Simulation summary

According to r2SCAN+U, monoclinic HfVO4 (hafnium vanadium oxide) (C2/m) has a calculated bandgap of 1.43 eV. According to r2SCAN+U+rVV10, orthorhombic Bi2FeO5 (bismuth iron oxide) (Pnnm) has a max. atomic moment of 4.00 Bohr magnetons, a magnetic polarization J of 0.00 T and an energy by which FM order is favored over the best competing order of -18 meV per magnetic atom. At the r2SCAN+U level, orthorhombic Sr10Ni5O19 (strontium nickel oxide) (Immm) shows a mass density of 5.46 g cm⁻³, a formation energy with respect to competing phases of 25 meV per atom and a DOS at E_F of 0.29 per eV per atom. According to G0W0 with the Wannier-Mott model (from r2SCAN), orthorhombic TlLaO3 (thallium lanthanum oxide) (Pnma) (remark: with the binding by the Wannier-Mott model) has a calculated optical energy gap from BSE on top of G0W0 of 1.95 eV and a lowest direct exciton energy (G0W0+BSE) of 1.95 eV. According to r²SCAN, cubic MnCo2P (manganese cobalt phosphide) (Fm-3m) has a mass density of 7.77 g cm⁻³, an energy of cohesion of 4.35 eV per atom and a DOS at E_F of 0.231 per eV per atom. At the r²SCAN level, rhombohedral Ca2Cu2Te3 (calcium copper telluride) (R-3m) shows a net magnetic moment μ of 0.00 μ_B/atom. According to r2SCAN+U, monoclinic CaVSiO4F (C2/c) has a max. atomic moment of 1.54 Bohr magnetons, a magnetic polarization J of 0.00 T and an energy by which FM order is favored over the best competing order of -3 meV per magnetic atom. According to r²SCAN, orthorhombic ScGa intermetallic (Cmcm) (remark: the magnetic order is undecided) has a max. atomic moment of 0.10 Bohr magnetons, a magnetic polarization J of 0.05 T, an unsigned degree of spin polarisation at E_F of 24 % and an energy by which FM order is favored over the best competing order of 2 meV per magnetic atom.